Calculated properties

Crystal  Space group  Case  Theory  Result
Sr3ScIrO6  R-3c, #167  n-type conduction  r2SCAN + SOC  Seebeck coefficient S at T = 900 K and doping concentration 1e+18 cm⁻³ -751 μV/K; Seebeck coefficient S at T = 900 K and doping concentration 1e+19 cm⁻³ -553 μV/K; Seebeck coefficient S at T = 900 K and doping concentration 1e+20 cm⁻³ -355 μV/K; Seebeck coefficient S at T = 900 K and doping concentration 1e+21 cm⁻³ -164 μV/K
MgFe2PdO6  R3, #146  -  r2SCAN+U  mean Mg on-site force constant 175 N/m; mean Fe on-site force constant 236 N/m; mean Pd on-site force constant 561 N/m; mean O on-site force constant 211 N/m